At the r²SCAN+rVV10 level, Na2Ca3Br6Cl2 in R-3m shows a formation energy of -2.24 eV per atom.
At the r²SCAN+rVV10 shifted to the HSE06 gap level, CsCmSe2 in R-3m shows a refractive index at 589 nm (across c) of 2.57 and a refractive index at 589 nm (along c) of 2.40.